DFT results

Crystal, Space group, Method, E_f [eV per atom]
AuGeSeS2, "C2/m, no. 12", HSE06+D3(BJ), -0.16